DFT results

Q: What does DFT (PBEsol) give for monoclinic C1 Si2 Tb2 W2 [#12]?
A: The volumetric mass density is 10.35 g cm⁻³ and the D(E_F) is 0.27 per eV per atom.

Task: estimate the r2SCAN meta-GGA result for trigonal P2 Pd2 Zr1 [#164].
Answer: volumetric mass density 7.34 g cm⁻³, energy above the lowest-energy combination of other phases 25 meV/atom, atomization energy per atom 5.03 eV per atom and D(E_F) 0.66 per eV per atom